First-principles data

According to r2SCAN, a dilute Fe dopant in MnP-type IrSi [Pnma] has a heat of solution of Fe of 0.01 eV, a heat of solution of Fe at saturation of 0.10 eV, a change of volume by one atom of Fe of -1.4 Å³ and a binding energy of Fe with a vacancy of -0.28 eV.
According to r2SCAN, a dilute Fe solute in MoRu3 [P63/mmc] has a heat of solution of Fe of 0.33 eV, a heat of solution of Fe at saturation of 0.33 eV and a change of volume by one atom of Fe of -1.0 Å³.